DFT results

[BLYP] cubic V3Mn in No. 225, (110) slab, 4.1-Å-thick slab (remark: doubtful: it includes the strain energy of another functional's geometry): surface energy = 2.21 J/m²
[r²SCAN] tetragonal SrFeRhAs2 in No. 119, neutral antisite Rh on the Fe sublattice (Rh_{Fe}), 25 atoms per supercell: density of states within about 0.4 eV of the Fermi level = 0.459 states/eV per atom